* Si0.375Ge0.625–Si0.125Ge0.875 heterointerface, (110) orientation, at the in-plane lattice constant of Si: HSE06 with spin–orbit coupling electron barrier from the first layer into the second 0.000640 eV, hole barrier from the first layer into the second -0.248 eV, calculated first layer's gap 0.575 eV, calculated second layer's gap 0.328 eV
* 1L-PtSe2/1L-ZrNCl: r2SCAN+rVV10 binding energy 12.7 meV/Å², spacing 3.44 Å, interface dipole 0.100 eV
* film of RuO2(101) on Pr2O2Se(0001): r2SCAN+rVV10 shortest distance across 1.98 Å, interface dipole 1.18 eV
* film of Ti2O3(0001) on Ba2TiSi2O8(100): r2SCAN+rVV10 shortest distance across 1.95 Å, interface dipole 0.256 eV